Computed values

## yttrium and phosphorus co-doped HfO2, monoclinic P21/c polymorph, 6.25% and 6.25% of cation sites respectively, unstressed, disorder represented by a single Hf28Y2P2O64 quasirandom cell
r2SCAN+rVV10 results
effective coordination number (ECN) of Y: 6.0
average length of bonds to Y: 2.232 angstrom
effective coordination number (ECN) of Hf: 6.4
average length of bonds to Hf: 2.117 angstrom
effective coordination number (ECN) of P: 4.0
average length of bonds to P: 1.555 angstrom

## antipolar orthorhombic (Pbca) HfO2 with Y on 3.12% of the cation sites and P on 3.12% of the cation sites, stress-free, one quasi-random Hf30YPO64 cell
r2SCAN+rVV10 results
effective coordination number (ECN) of Y: 6.8
average length of bonds to Y: 2.255 angstrom
effective coordination number (ECN) of Hf: 6.7
average length of bonds to Hf: 2.129 angstrom
effective coordination number (ECN) of P: 4.0
average length of bonds to P: 1.562 angstrom

## Y-doped monoclinic ZrO2 (P21/c) with Y on 12.5% of cation sites and charge-compensating vacancies on 3.12% of O sites, coherent with the (001) plane of the polar phase at -2% biaxial strain, in its own most stable orientation, one SQS supercell (Zr28Y4O62)
r2SCAN+rVV10 results
effective coordination number (ECN) of Y: 6.6
average length of bonds to Y: 2.263 angstrom
effective coordination number (ECN) of Zr: 6.4
average length of bonds to Zr: 2.117 angstrom
effective coordination number (ECN) of O: 3.3
average length of bonds to O: 2.129 angstrom